Formula  Symmetry  Functional  Remark  Result
BeH2  I-42d  diffusion Monte Carlo on cohesion (with LDA's fixed nodes)  -  E_coh (DMC) 2.79 eV/atom
tetragonal Ni2PrGe2  P4/nmm  DFT (PBE)  4f moments left out  net magnetic moment μ 0.00 Bohr magnetons per atom
monoclinic Eu2BS3Br  P2_1/m  r2SCAN+U, with Eu²⁺ and U = 5 eV  -  position of the lowest unoccupied 4f level (r2SCAN+U) 10.5 eV; highest filled 4f level in r2SCAN+U 0.3 eV
Cs2Mn2V2O9  R-3m  r2SCAN+U  -  mean atomic volume 17.4 Å³ per atom
tetragonal BaC2  -  AFQMC on cohesion (with the RPA's size correction)  -  cohesive energy from auxiliary-field quantum Monte Carlo 5.78 eV/atom; correlation share of E_coh 29 %
monoclinic CrBaF5  C2/c  r2SCAN+rVV10  -  mean atomic volume 14.3 Å³ per atom
monoclinic YCI  C2/m  DFT (PBE)  -  net magnetic moment μ 0.00 Bohr magnetons per atom
Si2B2O7  P-31m  DFT (r2SCAN)  -  density ρ 3.27 g/cm3; energy relative to competing phases 240 meV per atom; cohesive energy per atom 6.35 eV/atom